DFT results

formula; system; method; remark; result
Si(nPr)(OMe)3 adsorbed on Si0.5Ge0.5(100)-(2×1), with one H on each dimer atom; adsorbed without dissociation, 0.41/nm²; r2SCAN+rVV10; one random arrangement of the alloy; shortest nonbonded distance from Si of the adsorbed species to H of the substrate surface 2.97 Å
SiH4 adsorbed on diamond(100)-(2×1), with one H on each dimer atom; coverage 0.99 per nm², intact; r2SCAN+rVV10; -; "shortest nonbonded distance from Si of the adsorbed species to H of the substrate surface 2.85 Å; maximum change in Si–H bond length upon adsorption 0.002 Å"
SiH₄ on the GaN(101̄0) surface, terminated by F on the outermost Ga and H on the outermost N, one per atom; adsorbed without dissociation, 1.01/nm²; r2SCAN+rVV10; -; "shortest nonbonded distance from Si of the adsorbed species to H of the substrate surface 2.79 Å; maximum change in Si–H bond length upon adsorption 0.008 Å"
SiH₃ adsorbed on the amorphous SiO₂ surface carrying 4.1 OH per square nanometre; adsorbed without dissociation, 0.69/nm²; r2SCAN+rVV10; "one small patch, and a learned potential made the glass; the surface is metastable, as it has a lower form"; "shortest nonbonded distance from Si of the adsorbed species to H of the substrate surface 2.56 Å; maximum change in Si–H bond length upon adsorption -0.007 Å"
SiH4 adsorbed on Si(100)-(2×1), with one NH2 and one H on each dimer, and every NH2 on the same side of the row; coverage 0.85 per nm², intact; r2SCAN+rVV10; -; "shortest nonbonded distance from Si of the adsorbed species to H of the substrate surface 2.90 Å; maximum change in Si–H bond length upon adsorption 0.004 Å"
trisilylamine adsorbed on 4H-SiC(0001), with one H on each top Si atom; adsorbed without dissociation, 1.02/nm²; r2SCAN+rVV10; -; shortest nonbonded distance from Si of the adsorbed species to H of the substrate surface 3.38 Å
SiF₄/NH-terminated TiN(111), NH filling the next N layer; adsorbed without dissociation, 1.08/nm²; r2SCAN+rVV10; an idealized termination; "shortest nonbonded distance from Si of the adsorbed species to H of the substrate surface 3.06 Å; maximum change in Si–F bond length upon adsorption 0.002 Å"